Simulation summary

Crystal & System & Theory & Remark & Electrostatic potential step (vacuum above minus below) [mV] & Interlayer shear mode of rigid layers [cm-1] & Interlayer breathing mode of rigid layers [cm-1] \\
\hline
GaSe/SnSSe van der Waals heterostructure with GaSe below and SnSSe above, AbbA CbA stacked, SnSSe sequence S-Sn-Se from the bottom & atomic planes listed from the bottom, A/B/C for anions, layers strained to share one in-plane unit cell & rev-vdW-DF2 & not checked against measurements & 148.7 & 17.7 & 26.4 \\